Task: estimate the PET-OMat-S (machine-learned potential) result for orthorhombic hafnium tantalum silicide HfTa2Si6 (C222).
Answer: shear modulus (Hill average) 114.1 GPa, Young's modulus (Hill average) 278.6 GPa, Poisson's ratio (Hill average) 0.221, longitudinal speed of sound in a polycrystal 6.083 km/s, transverse speed of sound in a polycrystal 3.639 km/s and elastic Debye temperature 484.1 K

Task: estimate the PET-OMat-S (machine-learned potential) result for TiWGe (P-62m).
Answer: shear modulus (Hill average) 71.24 GPa, Young's modulus (Hill average) 189.4 GPa, elastic constant C11 293.9 GPa, elastic constant C12 159.1 GPa, elastic constant C13 141.2 GPa and elastic constant C33 220.0 GPa

Task: estimate the GFN1-xTB (tight binding) result for hcp Rh (P63/mmc).
Answer: shear modulus (Hill average) 39.17 GPa, Young's modulus (Hill average) 110.0 GPa, elastic constant C11 297.1 GPa, elastic constant C12 118.5 GPa, elastic constant C13 163.3 GPa and elastic constant C33 239.3 GPa
In the lab, Rh (fcc, Fm-3m) shows a shear modulus of 150 GPa (293 K) and a Young's modulus of 372 GPa.

Q: What does PBEsol give for tetragonal ordered In0.5Al0.5Sb (P-4m2)?
A: The shear modulus (Hill average) is 24.55 GPa, the Young's modulus (Hill average) is 62.98 GPa, the energy relative to the P3m1 structure is -9.23 meV/atom, the Poisson's ratio (Hill average) is 0.283 and the Vickers hardness (empirical estimate) is 3.707 GPa.

Q: What does MACE-MPA-0 (machine-learned potential) give for rhombohedral PtNi3Al4 intermetallic (R3)?
A: The shear modulus (Hill average) is 73.98 GPa, the Young's modulus (Hill average) is 193.1 GPa, the elastic constant C11 is 260.3 GPa, the elastic constant C12 is 114.1 GPa, the elastic constant C13 is 121.0 GPa and the elastic constant C33 is 252.4 GPa.

Task: estimate the PBE result for orthorhombic gallium aluminum nitride Ga2AlN3 (Imm2).
Answer: shear modulus (Hill average) 108.2 GPa and Young's modulus (Hill average) 270.0 GPa

Q: What does MACE-MPA-0 (machine-learned potential) give for WMo3O8 (R-3)?
A: The shear modulus (Hill average) is 94.55 GPa, the Young's modulus (Hill average) is 250.0 GPa, the elastic constant C11 is 391.0 GPa, the elastic constant C12 is 188.4 GPa, the elastic constant C13 is 154.1 GPa and the elastic constant C33 is 342.6 GPa.

Task: estimate the PBE result for orthorhombic cadmium mercury telluride Cd2HgTe3 (Imm2).
Answer: shear modulus (Hill average) 12.75 GPa, Young's modulus (Hill average) 34.07 GPa, Poisson's ratio (Hill average) 0.336, longitudinal speed of sound in a polycrystal 2.902 km/s, transverse speed of sound in a polycrystal 1.442 km/s and elastic Debye temperature 145.3 K

Task: estimate the PET-OMAD-S (machine-learned potential) result for rhombohedral ordered Ta0.5Nb0.5As (R-3m).
Answer: shear modulus (Hill average) 37.36 GPa, Young's modulus (Hill average) 104.0 GPa, elastic constant C11 212.6 GPa, elastic constant C12 115.3 GPa, elastic constant C13 151.1 GPa and elastic constant C33 177.1 GPa

Q: What does PET-OMAD-S (machine-learned potential) give for monoclinic Sn2Ge3SiN8 (Cm)?
A: The shear modulus (Hill average) is 141.6 GPa and the Young's modulus (Hill average) is 346.9 GPa.

Task: estimate the PET-MAD-S 1.6 (machine-learned potential) result for orthorhombic In3P2As (Imm2).
Answer: shear modulus (Hill average) 27.79 GPa, Young's modulus (Hill average) 72.47 GPa, Poisson's ratio (Hill average) 0.304, Vickers hardness (empirical estimate) 4.196 GPa, longitudinal speed of sound in a polycrystal 4.439 km/s and transverse speed of sound in a polycrystal 2.355 km/s

Q: What does SevenNet-0 (machine-learned potential) give for orthorhombic Mo2Nb3C2N3 (Amm2)?
A: The shear modulus (Hill average) is 128.3 GPa, the Young's modulus (Hill average) is 334.2 GPa, the Poisson's ratio (Hill average) is 0.302, the longitudinal speed of sound in a polycrystal is 7.459 km/s, the transverse speed of sound in a polycrystal is 3.973 km/s and the elastic Debye temperature is 595.0 K.

Task: estimate the PET-OMAD-S (machine-learned potential) result for orthorhombic titanium niobium germanide TiNbGe4 (Amm2).
Answer: shear modulus (Hill average) 64.05 GPa and Young's modulus (Hill average) 163.6 GPa

Q: What does PET-OMat-S (machine-learned potential) give for Sc3MoN (Pm-3m)?
A: The shear modulus (Hill average) is 54.89 GPa, the Young's modulus (Hill average) is 141.8 GPa, the elastic constant C11 is 181.4 GPa, the elastic constant C12 is 79.13 GPa and the elastic constant C44 is 57.56 GPa.

Task: estimate the PET-OMat-S (machine-learned potential) result for L12 Ni3Fe.
Answer: shear modulus (Hill average) 95.16 GPa, Young's modulus (Hill average) 238.5 GPa, elastic constant C11 237.9 GPa, elastic constant C12 122.8 GPa, elastic constant C44 133.3 GPa and Poisson's ratio (Hill average) 0.253
Experiment gives it a C11 of 246 GPa (298 K), a C12 of 148 GPa (298 K) and a C44 of 124 GPa (298 K).

Task: estimate the PET-OMat-S (machine-learned potential) result for Sr2FeSO6 (Fm-3m).
Answer: shear modulus (Hill average) 62.71 GPa, Young's modulus (Hill average) 163.1 GPa, elastic constant C11 189.0 GPa, elastic constant C12 109.5 GPa and elastic constant C44 85.12 GPa

Q: What does PET-OMat-S (machine-learned potential) give for monoclinic In3PAsSb (Cm)?
A: The shear modulus (Hill average) is 24.36 GPa, the Young's modulus (Hill average) is 62.18 GPa, the Poisson's ratio (Hill average) is 0.276, the Vickers hardness (empirical estimate) is 3.678 GPa, the longitudinal speed of sound in a polycrystal is 3.906 km/s and the transverse speed of sound in a polycrystal is 2.171 km/s.

Task: estimate the MACE-MPA-0 (machine-learned potential) result for orthorhombic ordered Si3.5Ge1.5C2 (Imm2).
Answer: shear modulus (Hill average) 49.24 GPa and Young's modulus (Hill average) 130.2 GPa

Q: What does PET-OMat-S (machine-learned potential) give for tetragonal YScPb intermetallic (I4/mmm)?
A: The shear modulus (Hill average) is 33.10 GPa, the Young's modulus (Hill average) is 83.30 GPa, the elastic constant C11 is 83.38 GPa, the elastic constant C12 is 43.10 GPa, the elastic constant C13 is 36.66 GPa and the elastic constant C33 is 122.3 GPa.

Q: What does PBE give for tetragonal ordered PbSe0.25Te0.75 (P4/mmm)?
A: The shear modulus (Hill average) is 25.66 GPa, the Young's modulus (Hill average) is 63.72 GPa, the elastic constant C11 is 74.53 GPa, the elastic constant C12 is 42.98 GPa, the elastic constant C13 is 6.93 GPa and the elastic constant C33 is 107.2 GPa.

Q: What does PET-OMat-S (machine-learned potential) give for cubic Be4MnZn intermetallic (F-43m)?
A: The shear modulus (Hill average) is 86.97 GPa, the Young's modulus (Hill average) is 214.3 GPa, the elastic constant C11 is 226.3 GPa, the elastic constant C12 is 86.75 GPa and the elastic constant C44 is 100.8 GPa.

Task: estimate the PET-OMAD-S+D3(BJ) (machine-learned potential) result for rhombohedral In3Al4P3As4 (R3m).
Answer: shear modulus (Hill average) 32.44 GPa, Young's modulus (Hill average) 84.44 GPa, elastic constant C11 120.3 GPa, elastic constant C12 49.33 GPa, elastic constant C13 41.38 GPa and elastic constant C33 133.5 GPa

Q: What does CHGNet 0.3.0 (machine-learned potential) give for orthorhombic ZrGeO4 (Pmn21)?
A: The shear modulus (Hill average) is 76.99 GPa, the Young's modulus (Hill average) is 203.7 GPa, the Poisson's ratio (Hill average) is 0.323, the longitudinal speed of sound in a polycrystal is 7.323 km/s, the transverse speed of sound in a polycrystal is 3.747 km/s and the elastic Debye temperature is 553.6 K.

Q: What does SevenNet-l3i5 (machine-learned potential) give for hexagonal Zr3Co3Ge2Si (P-6)?
A: The shear modulus (Hill average) is 57.60 GPa, the Young's modulus (Hill average) is 154.3 GPa, the elastic constant C11 is 216.2 GPa, the elastic constant C12 is 113.2 GPa, the elastic constant C13 is 139.9 GPa and the elastic constant C33 is 231.2 GPa.